Computed values

With DFT-LDA, we obtain for fcc sodium a density of states within about 0.4 eV of the Fermi level of 0.507 states/eV per atom.

With DFT-LDA, we obtain for CuSnO2 (space group Pm) a density of states within about 0.4 eV of the Fermi level of 0.350 states/eV per atom.

With GGA-PBE, we obtain for Co3PtSi4 (cobalt platinum silicide) (space group No. 146) a density of states within about 0.4 eV of the Fermi level of 0.351 states/eV per atom.

With PBE+rVV10L, we obtain for Pt2S2SeTe (space group Pm) a density of states within about 0.4 eV of the Fermi level of 0.248 states/eV per atom.

With vdW-DF-cx, we obtain for TaWS4 (tantalum tungsten sulfide) (space group No. 8) a density of states within about 0.4 eV of the Fermi level of 0.324 states/eV per atom.

Calculations on the Cl_N defect (next to 2 Hf and 4 Zr) in HfZr4N5 (hafnium zirconium nitride) (space group No. 87) (1 in 20) with GGA-PBE yield a density of states within about 0.4 eV of the Fermi level of 0.353 states/eV per atom.

Calculations on RhO2 (rhodium dioxide) (space group No. 136) with MS2 yield a density of states within about 0.4 eV of the Fermi level of 0.573 states/eV per atom.

Calculations on Pd4GeSi (space group P-6) with GGA-PBEsol yield a density of states within about 0.4 eV of the Fermi level of 0.222 states/eV per atom.

Calculations on the Mg_Li defect in LiAl (lithium aluminide) (space group No. 166) (under +2% of biaxial strain in the (111) plane, 25% Mg) with GGA-PBEsol yield a density of states within about 0.4 eV of the Fermi level of 0.323 states/eV per atom.

Calculations on Au (space group Im-3m) with TPSS yield a density of states within about 0.4 eV of the Fermi level of 0.276 states/eV per atom.

Calculations on the V_Se^0 defect (site 1 of 2) in SnTiS2Se2 (space group No. 156) (24-atom cell) with PBE+D3(BJ) (remark: doubtful) yield a density of states within about 0.4 eV of the Fermi level of 0.355 states/eV per atom.

With r²SCAN, we obtain for ZrW3GeSi4 (space group No. 8) a density of states within about 0.4 eV of the Fermi level of 0.177 states/eV per atom and an energy of mixing from W3Ge2Si4 and W3Zr2Si4 in the C2/m structure of 6.978 meV/atom.

Calculations on the V_Ge^0 defect in Sc4Co7Ge6 (scandium cobalt germanide) (space group No. 229) (34-atom cell) with DFT-LDA yield a density of states within about 0.4 eV of the Fermi level of 0.732 states/eV per atom.

Calculations on InGaSbBi (space group R3m) with RPBE (remark: doubtful) yield a density of states within about 0.4 eV of the Fermi level of 0.127 states/eV per atom.

With GGA-PBEsol, we obtain for S substituting for N in TaNbVN3 (space group P-6) (11.1% S) a density of states within about 0.4 eV of the Fermi level of 0.347 states/eV per atom.

With r²SCAN, we obtain for a neutral Ba interstitial in Ba2IrO4 (space group I4/mmm) (35-atom cell) (remark: doubtful) a density of states within about 0.4 eV of the Fermi level of 0.313 states/eV per atom.

With vdW-DF-cx, we obtain for the Ti_i^0 defect in TiHfSSe3 (space group No. 156) (24-atom cell) (remark: doubtful) a density of states within about 0.4 eV of the Fermi level of 0.439 states/eV per atom.

With PW91, we obtain for the V_Zr^0 defect in ZrHfCN (space group No. 160) (28-atom cell) a density of states within about 0.4 eV of the Fermi level of 0.167 states/eV per atom.

With GGA-PBE, we obtain for the Pb_Ga defect in intermetallic GaAl (space group No. 39) (1 in 16) a density of states within about 0.4 eV of the Fermi level of 0.277 states/eV per atom.

Calculations on V2NbTe6 (vanadium niobium telluride) (space group No. 12) with r2SCAN+rVV10 yield a density of states within about 0.4 eV of the Fermi level of 0.468 states/eV per atom.

With r2SCAN+SOC, we obtain for intermetallic ScOs2 (space group No. 194) a density of states within about 0.4 eV of the Fermi level of 0.826 states/eV per atom.

With DFT-LDA, we obtain for the V_Mn^0 defect (11-fold site) in Mn3P2 (manganese(II) phosphide) (space group No. 12) (30-atom cell) a density of states within about 0.4 eV of the Fermi level of 0.974 states/eV per atom, a spin polarisation near the Fermi level of -9.42 %, a net spin moment of the cell of 22.77 μB and a largest spin moment on one atom of 2.408 μB.

With r²SCAN, we obtain for NiB (space group Cmcm) a density of states within about 0.4 eV of the Fermi level of 0.305 states/eV per atom.

Calculations on O substituting for N (next to 3 Al and 3 Nb) in Nb2AlN3 (space group C2/m) (1 in 18) with r²SCAN yield a density of states within about 0.4 eV of the Fermi level of 0.303 states/eV per atom.